First-principles data

1. 2H-AlN, O_i defect, net spin moment: 1 μB for charge +1, 0 μB for charge 0: DFT-HSE06 (remark: the same atoms are lower as another defect; such energies were too low in their lab check) vertical photoluminescence energy for electron capture at charge +1 3.18 eV, vertical photoionization energy for hole emission from charge state +1 2.42 eV
2. clean Si(001)-2×1, strained by +3.0% in its plane, neutral Sb atom on Si's site, 2.51 nm² cell: RPBE//r²SCAN+rVV10 (remark: r2SCAN+rVV10 missed its lab check; a bare dimer is flat rather than buckled in some state; a structure isn't fully relaxed; on this stretched face a flat dimer may be lower; the reference has a trapped carrier, so it depends on that one's depth) ΔE_seg (L9 → L1, surface layer), <0 favourable -1.42 eV, ΔE_seg (L9 → L3, sub-dimer-row site), <0 favourable -0.09 eV